{"formula": "CaK2P2O7", "sg": "P2_1/c, No. 14", "xc": "r2SCAN meta-GGA", "theoretical band gap [eV]": 5.7}
{"formula": "BiIrMg", "sg": "F-43m, No. 216", "xc": "r2SCAN meta-GGA", "theoretical band gap [eV]": 0.0}